When trigonal zirconium tantalum tungsten carbide (ZrTaWC3) (space group P-3m1) (uniaxial [1-100] strain of -1.6%) is calculated with PBEsol, the cell length a is 3.129 Å, the c is 15.57 Å, the mass density is 12.26 g cm⁻³, the average distance from each atom to its closest neighbor is 2.207 Å, the smallest first-neighbour distance of tantalum is 2.210 Å and the d_max from Ta to its first coordination shell is 2.230 Å.